First-principles data

crystal & space group & method & result \\
\hline
AgIn₂Sn & #123 & r2SCAN meta-GGA & formation energy 0.07 eV/atom \\
HfZrNiAs & #11 & r2SCAN meta-GGA & elastic constant (C44) 116 GPa; elastic constant (C55) 81.1 GPa; elastic constant (C66) 101 GPa; elastic constant (C15) -9.5 GPa; elastic constant (C25) 3.4 GPa; elastic constant (C35) -12.5 GPa \\